Q: What does GGA-PBE give for wurtz-stannite CdCu2SiS4?
A: The ρ_calc is 4.19 g/cm3, the energy above the convex hull of competing phases is -11 meV atom⁻¹ and the cohesive energy per atom is 3.59 eV per atom.
Experiment gives it a density of 4.27 g/cm³ (orthorhombic, X-ray density).

Task: estimate the r2SCAN+rVV10 result for YHSe (P-6m2, no. 187).
Answer: ρ_calc 5.67 g/cm3, energy above the convex hull of competing phases -109 meV atom⁻¹ and cohesive energy per atom 4.82 eV per atom

Task: estimate the r2SCAN+U result for NiLuO3 (R3, no. 146).
Answer: ρ_calc 8.87 g/cm3 and energy above the convex hull of competing phases 70 meV atom⁻¹

Q: What does GGA-PBE give for KClO3 (P213, no. 198)?
A: The ρ_calc is 2.04 g/cm3, the energy above the convex hull of competing phases is 75 meV atom⁻¹ and the cohesive energy per atom is 3.06 eV per atom.
In experiments on KClO3 (P21/m), the density is 2320 kg/m³ (298 K).

Q: What does r2SCAN+rVV10 give for AcTh2PS4 (Pna21)?
A: The ρ_calc is 7.24 g/cm3, the energy above the convex hull of competing phases is 60 meV atom⁻¹ and the cohesive energy per atom is 6.27 eV per atom.

Task: estimate the GGA-PBE result for Bi2HgBa2 (Ibam, no. 72).
Answer: ρ_calc 7.25 g/cm3, energy above the convex hull of competing phases -1 meV atom⁻¹, cohesive energy per atom 2.54 eV per atom and electronic DOS g(E_F) 0.154 per eV per atom

Task: estimate the r²SCAN result for BeFeMo (Cmcm, no. 63).
Answer: ρ_calc 7.74 g/cm3, energy above the convex hull of competing phases 102 meV atom⁻¹, cohesive energy per atom 4.76 eV per atom and electronic DOS g(E_F) 0.53 per eV per atom

Q: What does optB86b-vdW give for Si2O3Cl2 (P321, no. 150)?
A: The ρ_calc is 1.81 g/cm3 and the energy above the convex hull of competing phases is 40 meV atom⁻¹.

Task: estimate the GGA-PBE result for SrGeTeO6 (P312, no. 149).
Answer: ρ_calc 5.06 g/cm3 and cohesive energy per atom 4.72 eV per atom

Task: estimate the r2SCAN+U result for MnFeO4H (Pmn21, no. 31).
Answer: ρ_calc 4.80 g/cm3 and energy above the convex hull of competing phases 15 meV atom⁻¹

Task: estimate the r2SCAN+U result for FeMgO3 (R3, no. 146).
Answer: ρ_calc 4.28 g/cm3 and energy above the convex hull of competing phases 94 meV atom⁻¹

Q: What does r²SCAN give for PdCeBa2O6 (Fm-3m, no. 225)?
A: The ρ_calc is 6.90 g/cm3 and the cohesive energy per atom is 5.50 eV per atom.

Task: estimate the r²SCAN result for BaCrO3 (P63/mmc).
Answer: ρ_calc 5.76 g/cm3, cohesive energy per atom 5.43 eV per atom and electronic DOS g(E_F) 0.46 per eV per atom

Q: What does GGA-PBE give for PbFCl-type NdOCl?
A: The ρ_calc is 5.71 g/cm3 and the energy above the convex hull of competing phases is -149 meV atom⁻¹.

Q: What does r²SCAN give for RuNiRe2 (Cmcm, no. 63)?
A: The ρ_calc is 16.66 g/cm3, the energy above the convex hull of competing phases is 18 meV atom⁻¹, the cohesive energy per atom is 6.59 eV per atom and the electronic DOS g(E_F) is 0.63 per eV per atom.

Task: estimate the r2SCAN+rVV10 result for IrTeCl (C2/m, no. 12).
Answer: ρ_calc 8.32 g/cm3, energy above the convex hull of competing phases 58 meV atom⁻¹ and cohesive energy per atom 4.26 eV per atom

Q: What does r2SCAN+rVV10 give for Hf2NCl2 (P-3m1, no. 164)?
A: The ρ_calc is 8.49 g/cm3, the energy above the convex hull of competing phases is 68 meV atom⁻¹, the cohesive energy per atom is 6.04 eV per atom and the electronic DOS g(E_F) is 0.20 per eV per atom.

Q: What does r²SCAN give for CaKBO3 (C2/c, no. 15)?
A: The ρ_calc is 2.85 g/cm3, the energy above the convex hull of competing phases is -12 meV atom⁻¹ and the cohesive energy per atom is 5.71 eV per atom.

Q: What does r²SCAN give for bilayer Ruddlesden-Popper Mo2Sr3O7?
A: The ρ_calc is 5.78 g/cm3, the energy above the convex hull of competing phases is 0 meV atom⁻¹, the cohesive energy per atom is 5.75 eV per atom and the electronic DOS g(E_F) is 0.31 per eV per atom.

Task: estimate the r²SCAN result for MnWO4 (I41md).
Answer: ρ_calc 7.30 g/cm3, energy above the convex hull of competing phases 90 meV atom⁻¹ and cohesive energy per atom 5.97 eV per atom
Experimentally, MnWO4 (P2/c) has a density of 7.2 g/cm³.

Q: What does r²SCAN give for V2FeSe4 (Cm, no. 8)?
A: The ρ_calc is 5.85 g/cm3, the energy above the convex hull of competing phases is 16 meV atom⁻¹ and the cohesive energy per atom is 4.26 eV per atom.

Q: What does r²SCAN give for NiLiSi2O6 (C2/c, no. 15)?
A: The ρ_calc is 3.68 g/cm3, the energy above the convex hull of competing phases is 65 meV atom⁻¹ and the cohesive energy per atom is 5.65 eV per atom.

Q: What does r2SCAN+rVV10 give for Hg3O2Cl2 (P21/c, no. 14)?
A: The ρ_calc is 8.61 g/cm3, the energy above the convex hull of competing phases is -2 meV atom⁻¹ and the cohesive energy per atom is 2.14 eV per atom.
When it is measured, the density is 8.53 g/cm³ (black monoclinic).

Q: What does r2SCAN+D4 give for AuTe2Br (Cmcm, no. 63)?
A: The ρ_calc is 7.15 g/cm3 and the energy above the convex hull of competing phases is 106 meV atom⁻¹.

Q: What does r²SCAN give for RuAcO3 (Pm-3m, no. 221)?
A: The ρ_calc is 9.66 g/cm3, the energy above the convex hull of competing phases is 124 meV atom⁻¹, the cohesive energy per atom is 5.97 eV per atom and the electronic DOS g(E_F) is 0.45 per eV per atom.

Q: What does r2SCAN+U give for Sr2CoTi2O7 (C2/c)?
A: The ρ_calc is 4.57 g/cm3.

Task: estimate the r²SCAN result for VMnO3-II.
Answer: ρ_calc 5.21 g/cm3, energy above the convex hull of competing phases 45 meV atom⁻¹, cohesive energy per atom 5.64 eV per atom and electronic DOS g(E_F) 0.26 per eV per atom

Q: What does r²SCAN give for CrMnRbS2 (Cccm, no. 66)?
A: The ρ_calc is 3.84 g/cm3 and the cohesive energy per atom is 3.77 eV per atom.

Q: What does r²SCAN give for Gd3Ir2In3Bi (P-6)?
A: The ρ_calc is 11.05 g/cm3, the energy above the convex hull of competing phases is -2 meV atom⁻¹, the cohesive energy per atom is 4.77 eV per atom and the electronic DOS g(E_F) is 0.40 per eV per atom.

Q: What does r²SCAN give for GeSi2O6 (Fdd2, no. 43)?
A: The ρ_calc is 2.76 g/cm3 and the cohesive energy per atom is 5.91 eV per atom.

Q: What does r²SCAN give for AlMg4BiTe4 (R3m, no. 160)?
A: The ρ_calc is 4.18 g/cm3, the energy above the convex hull of competing phases is 21 meV atom⁻¹ and the cohesive energy per atom is 3.01 eV per atom.

Q: What does r²SCAN give for Fe4KGeO8 (P3, no. 143)?
A: The ρ_calc is 4.47 g/cm3 and the cohesive energy per atom is 4.97 eV per atom.